Compound; Case; Functional; Remark; Core-level F 1s binding energy (from the vacuum level of the adsorbate-free surface, calibrated to one measured line) [eV]
amorphous HfO₂ with 6.7 F atoms/nm²; "surface F atom (bonded to Hf, and to Al of the adsorbate; 2.2 Å below the adsorbate-free surface's top heavy atom) beside intact adsorbed AlCl3, θ = 0.84 nm⁻²"; HSE06 ΔSCF on r²SCAN+rVV10 geometries; "its lab check passed, but had no case like this; one small patch, and a learned potential made the glass; the surface is metastable, as it has a lower form"; 692.40